Simulation summary

Ti₆MoFe₅ [No. 65] | r2SCAN | states at the Fermi level per eV per atom of its element (Ti 3d): 0.38 | states at the Fermi level per eV per atom of its element (Mo 4d): 0.56 | states at the Fermi level per eV per atom of its element (Fe 3d): 0.69
ordered Ba₀.₅Ca₀.₅ZrO₃ [No. 65] | r2SCAN | gap slope with pressure: 8.1 meV/GPa | computed gap slope with log volume: -1.26 eV | computed least direct gap slope with log volume: 0.04 eV | hydrostatic bulk modulus: 155 GPa